| compound | symmetry | functional | unscreened plasma frequency [eV] | v_F,rms [×10⁵ m/s] | ρ_0λ product [×10⁻¹⁶ Ω m²] | ħω_p,min [eV] | largest principal plasma frequency [eV] | electrical resistivity times electron mean free path (ρ·λ) for transport along the best axis [×10⁻¹⁶ Ω m²] |
|---|---|---|---|---|---|---|---|---|
| CuZnSe₂ | #8 | r2SCAN | 3.14 | 3.90 | 20.7 | 2.52 | 3.69 | 15.2 |
| BaGa₃ | #194 | r2SCAN | 4.13 | 4.99 | 16.3 | 2.42 | 6.28 | 8.08 |
| MgZrCu₂ | #194 | r2SCAN | 3.77 | 4.13 | 15.5 | 3.61 | 4.06 | 13.6 |
| La₃Pd₇Ge₂ | #139 | r2SCAN | 3.18 | 3.75 | 20.1 | 2.66 | 3.41 | 17.2 |